Q: What does rev-vdW-DF2 give for the reaction Ru(tmm)* → Ru(CH2C(CH)CH2)* + H* on Al-terminated RuAl(100) precovered with 1.9 tmm per nm² (1.07 nm² cell, tmm: trimethylenemethane) (remark: the barrier may be too low, as DFT didn't follow the whole path)?
A: The C-H distance in the transition state (breaking bond) is 1.40 Å, the magnitude of the transition state's imaginary frequency (rigid slab) is 690 cm-1, the net Bader charge on the adsorbate in the transition state is -2.22 e and the zero-point correction to the forward barrier is -0.18 eV.

Q: What does rev-vdW-DF2 give for the dissociation of adsorbed CH$_3$C(CH$_2$)CH$_3$ into adsorbed CH$_3$C(CH$_2$)CH$_2$ and H on Mo/N-terminated β-Mo$_2$N(001)?
A: The C-H distance in the transition state (breaking bond) is 1.56 Å, the magnitude of the transition state's imaginary frequency (rigid slab) is 871 cm-1, the net Bader charge on the adsorbate in the transition state is -0.65 e and the zero-point correction to the forward barrier is -0.13 eV.

Task: estimate the rev-vdW-DF2 result for the elementary step cyclo[CCCH$_2$CH$_2$CHCHCHCH$_2$]* + O* -> cyclo[CCCH$_2$CH$_2$CCHCHCH$_2$]* + OH* on the Rh(211) surface.
Answer: C-H distance in the transition state (breaking bond) 1.37 Å, H-O distance in the transition state (forming bond) 1.19 Å, magnitude of the transition state's imaginary frequency (rigid slab) 1357 cm-1, net Bader charge on the adsorbate in the transition state -0.95 e and zero-point correction to the forward barrier -0.19 eV

Q: What does rev-vdW-DF2 give for the reaction Ti(C6H6)2* → Ti(cyclo[CCHCHCHCHCH])(C6H6)* + H* on Si-terminated C54-TiSi2(111)?
A: The C-H distance in the transition state (breaking bond) is 1.43 Å, the magnitude of the transition state's imaginary frequency (rigid slab) is 858 cm-1, the net Bader charge on the adsorbate in the transition state is -0.37 e and the zero-point correction to the forward barrier is -0.17 eV.

Q: What does rev-vdW-DF2 give for the surface reaction CH$_3$C(O)CHC(O)CH$_2$O(ads) + O(ads) → CH$_3$C(O)CHC(O)CHO(ads) + OH(ads) on Cu(111)?
A: The C-H distance in the transition state (breaking bond) is 1.30 Å, the H-O distance in the transition state (forming bond) is 1.34 Å, the magnitude of the transition state's imaginary frequency (rigid slab) is 1183 cm-1, the net Bader charge on the adsorbate in the transition state is -2.02 e and the zero-point correction to the forward barrier is -0.16 eV.

Q: What does rev-vdW-DF2 give for the reaction CH3CH(CH3)CHC(CH3)CH3* → CH3C(CH3)CHC(CH3)CH3* + H* on Ru(10-11)?
A: The C-H distance in the transition state (breaking bond) is 1.40 Å, the magnitude of the transition state's imaginary frequency (rigid slab) is 479 cm-1, the net Bader charge on the adsorbate in the transition state is -0.28 e and the zero-point correction to the forward barrier is -0.11 eV.

Q: What does rev-vdW-DF2 give for the surface reaction CH$_3$C(CH$_2$)CH$_2$(ads) + O(ads) → CH$_3$C(CH)CH$_2$(ads) + OH(ads) on Mo(321)?
A: The C-H distance in the transition state (breaking bond) is 1.50 Å, the H-O distance in the transition state (forming bond) is 1.18 Å, the magnitude of the transition state's imaginary frequency (rigid slab) is 1221 cm-1, the net Bader charge on the adsorbate in the transition state is -1.89 e and the zero-point correction to the forward barrier is -0.19 eV.

Task: estimate the rev-vdW-DF2 result for the reaction Ta(CH3)3Cl2* → Ta(CH2)(CH3)2Cl2* + H* on N-terminated ε-TaN(10-11) (remark: it probably has a faster way to split).
Answer: C-H distance in the transition state (breaking bond) 1.59 Å, magnitude of the transition state's imaginary frequency (rigid slab) 1107 cm-1, net Bader charge on the adsorbate in the transition state -1.00 e and zero-point correction to the forward barrier -0.13 eV

Q: What does rev-vdW-DF2 give for splitting of chemisorbed CH$_3$NCH$_2$ into adsorbed CH$_3$NCH and a hydrogen adatom on Si-terminated CoSi$_2$(111)?
A: The C-H distance in the transition state (breaking bond) is 1.49 Å, the magnitude of the transition state's imaginary frequency (rigid slab) is 871 cm-1, the net Bader charge on the adsorbate in the transition state is -1.10 e and the zero-point correction to the forward barrier is -0.16 eV.

Task: estimate the rev-vdW-DF2 result for the reaction Ni(CH2CHCH2)(Cp)* → Ni(cyclo[CCHCHCHCH])(CH2CHCH2)* + H* on Al/Ni-terminated NiAl(110) precovered with 2.1 CH2CHCH2 per nm² (surface cell area 0.94 nm²).
Answer: C-H distance in the transition state (breaking bond) 1.61 Å, magnitude of the transition state's imaginary frequency (rigid slab) 931 cm-1, net Bader charge on the adsorbate in the transition state -0.31 e and zero-point correction to the forward barrier -0.18 eV

Task: estimate the rev-vdW-DF2 result for CH$_2$CHCH$_2$(ads) → CH$_2$CCH$_2$(ads) + H(ads) on the Ir(211) surface.
Answer: C-H distance in the transition state (breaking bond) 1.50 Å, magnitude of the transition state's imaginary frequency (rigid slab) 760 cm-1, net Bader charge on the adsorbate in the transition state -0.20 e and zero-point correction to the forward barrier -0.15 eV

Q: What does rev-vdW-DF2 give for the dissociation of adsorbed CpH into adsorbed Cp and H on Ni/Si-terminated NiSi(111)?
A: The C-H distance in the transition state (breaking bond) is 1.46 Å, the magnitude of the transition state's imaginary frequency (rigid slab) is 629 cm-1, the net Bader charge on the adsorbate in the transition state is -1.57 e and the zero-point correction to the forward barrier is -0.16 eV.

Task: estimate the rev-vdW-DF2 result for the reaction Ni(Me-amd)* + O* → Ni(CH3NC(CH3)NCH2)* + OH* on Ni(111) (Me-amd: N,N'-dimethylacetamidinate).
Answer: C-H distance in the transition state (breaking bond) 1.55 Å, H-O distance in the transition state (forming bond) 1.12 Å, magnitude of the transition state's imaginary frequency (rigid slab) 1015 cm-1, net Bader charge on the adsorbate in the transition state -0.84 e and zero-point correction to the forward barrier -0.18 eV

Q: What does rev-vdW-DF2 give for CHNH* -> CNH* + H* on δ-Ni$_2$Si(100) with Ni termination, in the b < a < c setting?
A: The C-H distance in the transition state (breaking bond) is 1.56 Å, the magnitude of the transition state's imaginary frequency (rigid slab) is 576 cm-1, the net Bader charge on the adsorbate in the transition state is -0.26 e and the zero-point correction to the forward barrier is -0.19 eV.

Q: What does rev-vdW-DF2 give for the surface reaction CH$_3$NH_ads → CH$_2$NH_ads + H_ads on CoSi(100), Co/Si termination?
A: The C-H distance in the transition state (breaking bond) is 1.69 Å, the magnitude of the transition state's imaginary frequency (rigid slab) is 684 cm-1, the net Bader charge on the adsorbate in the transition state is -0.57 e and the zero-point correction to the forward barrier is -0.14 eV.

Q: What does rev-vdW-DF2 give for the reaction CH3N(CH2)NH2* + O* → CH3N(CH)NH2* + OH* on W(110)?
A: The C-H distance in the transition state (breaking bond) is 1.65 Å, the H-O distance in the transition state (forming bond) is 1.24 Å, the magnitude of the transition state's imaginary frequency (rigid slab) is 1375 cm-1, the net Bader charge on the adsorbate in the transition state is -1.49 e and the zero-point correction to the forward barrier is -0.12 eV.